Calculated properties

At the r2SCAN+rVV10 on rescaled r2SCAN geometries level, interstitial O in RuSi (Pm-3m) (another low site, O next to 2 Si and 2 Ru, 1.60 Å from the nearest ideal Si site) (remark: not checked against measurements) shows an energy relative to the most stable r2SCAN site (O with 2 Si neighbors) excluding zero-point energy of 0.00 eV.
According to r2SCAN+rVV10 on rescaled r2SCAN geometries, hydrogen in an interstitial position in Ta2C (P-3m1, #164) (a further low-energy site, H surrounded by 6 Ta and 2 C, offset 2.17 Å from the closest undisplaced Ta position) (remark: not checked against measurements) has an energy relative to the most stable r2SCAN site (H with 4 Ta neighbors) excluding zero-point energy of 0.09 eV.
According to PBEsol on rescaled r2SCAN geometries, hydrogen in an interstitial position in V2N (P-31m, #162) (another low-lying interstitial site, hydrogen adjacent to 6 vanadium and 2 nitrogen atoms, 1.96 Å from the nearest vanadium position in the perfect crystal) (remark: not checked against measurements) has a ΔE without ZPE vs. the lowest-energy r2SCAN site (H next to 6 V and 2 N) of 0.05 eV.
At the PBEsol on rescaled r2SCAN geometries level, fluorine in an interstitial position in TiSi2 (Cmcm, #63) (a further low-energy site, F surrounded by 1 Si and 2 Ti, offset 1.18 Å from the closest undisplaced Si position) (remark: not checked against measurements) shows a ΔE without ZPE vs. the lowest-energy r2SCAN site (F next to 1 Si and 2 Ti) of -0.03 eV.
At the RPBE on rescaled r2SCAN geometries level, iodine in an interstitial position in Rh (Fm-3m, #225) (another low site, I takes a site of Rh and pushes that atom out, I next to 9 Rh, host Rh displaced off the lattice sites, 0.56 Å from the nearest ideal Rh site) (remark: not checked against measurements; the small cell strains the interstitial, raising its energy) shows an energy relative to the most stable r2SCAN site (I with 6 Rh neighbors) excluding zero-point energy of 0.05 eV.
At the r2SCAN level, hydrogen in an interstitial position in MoN (Pnma, #62) (a further low-energy site, H surrounded by 3 Mo and 4 N, offset 1.73 Å from the closest undisplaced Mo position) (remark: not checked against measurements) shows a ΔE without ZPE vs. the lowest-energy r2SCAN site (H next to 3 Mo and 4 N) of 0.08 eV.
According to r2SCAN, hydrogen in an interstitial position in Ni2Si (Pnma, #62) (a further low-energy site, H surrounded by 3 Ni and 2 Si, offset 1.58 Å from the closest undisplaced Ni position) (remark: not checked against measurements) has a ΔE without ZPE vs. the lowest-energy r2SCAN site (H next to 5 Ni and 1 Si) of 0.24 eV.
According to r2SCAN+rVV10 on rescaled r2SCAN geometries, hydrogen in an interstitial position in Nb2N (P-31m, #162) (a further low-energy site, H surrounded by 6 Nb and 2 N, offset 2.17 Å from the closest undisplaced Nb position) (remark: not checked against measurements) has a ΔE without ZPE vs. the lowest-energy r2SCAN site (H next to 6 Nb and 2 N) of 0.03 eV.